DFT results

* La7MgMn4Fe3O24 in R3: r²SCAN+U ΔE_f -2.85 eV atom⁻¹
* CsRh10Al8Te2 in P4/mmm: r²SCAN ΔE_f -1.03 eV atom⁻¹